HSE06+D3(BJ) gives TiSn2NbSe8 (P3m1, #156) ((0001)-plane biaxial strain: -3%) a density of states within about 0.4 eV of the Fermi energy of 0.186 states/eV per atom, a total energy per atom referenced to zero strain of 21.80 meV per atom and an average in-plane stress (σ_xx + σ_yy)/2 (tensile > 0) of -5.393 GPa.

PET-OMat-S (machine-learned potential) gives Pb3Sn2SeTe4 (Cm, #8) a formation energy from the elements of -0.39 eV/atom.

r2SCAN+D3(BJ) gives C12H16NiO2S8 (P-1, #2) (at 4 GPa) a wavenumber of the lowest-lying optical phonon at the Brillouin zone centre (negative if imaginary) of 65.20 1/cm.

PET-OMat-S (machine-learned potential) predicts that zircon-type YVO4 ((100)-plane biaxial strain: +1%) has a total energy per atom referenced to zero strain of 2.410 meV per atom and an average in-plane stress (σ_xx + σ_yy)/2 (tensile > 0) of 2.752 GPa.